Calculated properties

r2SCAN+SOC run on PtAu3 (Pmmm, #47), (110)-oriented surface, t_film = 11.6 Å finished: WF = 5.37 eV
DD-RSH-CAM run on Ge5Si7 (Pmm2, #25) finished: calculated largest spacing between adjacent energy levels near the Fermi level = 0.948 eV, calculated electronic gap between occupied and empty levels = 0.948 eV
r2SCAN+D3(BJ)-ATM run on BaMgAl2Si (Imm2, #44), neutral Al vacancy (VAl) (4-fold site), supercell size: 25 atoms finished: near-Fermi-level density of states (DOS, window half-width ≈ 0.4 eV) = 0.308 states/eV per atom
LDA run on Sc2Ag2C (R-3m, #166) finished: near-Fermi-level density of states (DOS, window half-width ≈ 0.2 eV) = 0.469 states/eV per atom